vanadium(III) oxide chloride (VOCl), freestanding sheet
functional: HSE
remark: doubtful: this k-mesh is coarse for a metal
ionization energy: 7.2 eV

ScAlCl6, freestanding sheet, +0.75% equibiaxial in-plane strain
functional: GGA-PBEsol
ionization energy: 8.0 eV

cadmium(II) bromide (CdBr2), freestanding sheet, in-plane uniaxial ε = +2%, ⊥ shortest lattice translation, other dimensions kept constant
functional: r²SCAN
ionization energy: 7.7 eV

chromium(III) oxychloride (CrOCl), freestanding sheet
functional: HSE
ionization energy: 7.7 eV

zirconium(IV) sulfide (ZrS2), freestanding sheet
functional: HSE06@PBE
ionization energy: 7.0 eV

Zr2S3Se, freestanding sheet
functional: HSEsol
ionization energy: 6.7 eV

ZrSnSSe3, freestanding sheet
functional: HSE
ionization energy: 6.5 eV

Tl3Ga3Se4Te2, freestanding sheet
functional: r²SCAN
remark: doubtful
ionization energy: 5.3 eV

zinc dibromide (ZnBr2), freestanding sheet
functional: DFT-LDA
ionization energy: 7.0 eV

tungsten disulphide (WS2), freestanding sheet, +1% equibiaxial in-plane strain
functional: r²SCAN
ionization energy: 5.8 eV

C3NH5Br, freestanding sheet
functional: rev-vdW-DF2
ionization energy: 6.8 eV

AlB3N2P2, sheet
functional: N12-SX
remark: doubtful
ionization energy: 5.9 eV

aluminum monoselenide (AlSe), freestanding sheet, +2% equibiaxial in-plane strain
functional: rev-vdW-DF2
ionization energy: 6.0 eV

zinc dichloride (ZnCl2), freestanding sheet
functional: r²SCAN
ionization energy: 8.2 eV

cadmium(II) iodide (CdI2), freestanding sheet
functional: GGA-PBEsol
ionization energy: 6.3 eV

Sn2SeTe, freestanding sheet
functional: GGA-PBEsol
ionization energy: 4.1 eV

HfSn2S6, freestanding sheet, +1.2% equibiaxial in-plane strain
functional: HSE06@PBE
ionization energy: 7.3 eV

Ge2SeTe, sheet, -1.5% biaxial strain in its plane
functional: N12-SX
remark: doubtful: it relaxed to a cell whose proportions differ from the given one's by over 8%
ionization energy: 4.1 eV

NpSO5, freestanding sheet
functional: r²SCAN
ionization energy: 7.4 eV

BiSb3SeTe5, sheet, +4% uniaxial strain in its plane, at right angles to a shortest lattice vector, other dimensions held
functional: DFT-LDA
remark: doubtful
ionization energy: 5.4 eV

Al2TeSe, freestanding sheet
functional: HLE17
remark: doubtful
ionization energy: 7.0 eV

Ge2Bi2Se5, sheet, -0.5% biaxial strain in its plane
functional: sX-LDA
ionization energy: 6.0 eV

Mo2S2SeTe, sheet, +0.8% biaxial strain in its plane
functional: MGGAC
remark: doubtful
ionization energy: 6.2 eV

ScGeBiTe4, freestanding sheet
functional: DFT-LDA
remark: doubtful
ionization energy: 5.9 eV